Simulation summary

With PBEsol, we obtain for MgLaZn2In [I-4m2] a volume per atom of 21.8 Å^3/atom.